DFT results

AlPd4Ca2Ge3 (space group P-4m2, tetragonal), In on the Al site, 1/4 substitution by PBEsol -> substitution energy 0.60 eV
BiLuBa2O6 (space group C2/m, monoclinic), Ge on the Bi site, 1/4 substitution by HSE06 -> substitution energy -0.18 eV
CuLuSi (space group P63/mmc, hexagonal), Ca on the Lu site, 1/8 substitution by r2SCAN+SOC (remark: doubtful: it includes the strain energy of another functional's geometry) -> substitution energy 0.70 eV
NbRb2Cl6 (space group Fm-3m, cubic), Te on the Cl site, 1/24 substitution by r2SCAN+SOC -> substitution energy 1.95 eV
Al8C3N4 (space group R-3m, rhombohedral), Mn on the Al site (next to 1 C and 3 N), 1/24 substitution by r2SCAN+rVV10 (remark: doubtful: it includes the strain energy of another functional's geometry) -> substitution energy 2.34 eV
MoP2 (space group Cmc21, orthorhombic), Ta on the Mo site, 1/12 substitution by HSE06 -> substitution energy -0.06 eV
Ta2WN3 (space group P31m), Nb substituting for Ta, 1 in 12 by PET-OMAD-S (machine-learned potential) -> substitution energy 0.04 eV
gamma-InSe, Ni on the In site (site 2 of 2), 1/14 substitution by GAM (remark: doubtful: it includes the strain energy of another functional's geometry) -> substitution energy 1.78 eV
Ga5P3Se3 (space group Pm, monoclinic), Cl on the Se site (3-fold site), 1/9 substitution by r2SCAN+D3(BJ) -> substitution energy 1.08 eV
MoV (space group Pm-3m, cubic), Nb on the vanadium site, 1/16 substitution by r²SCAN -> substitution energy 0.25 eV
In3SbTe6 (space group P21/m), Sn substituting for Sb, 1 in 4 by LDA -> substitution energy -0.29 eV
ZnPd3Y2Si4 (space group P-4m2, tetragonal), Co on the Pd site (4-fold site), 1/12 substitution by PBEsol -> substitution energy 0.82 eV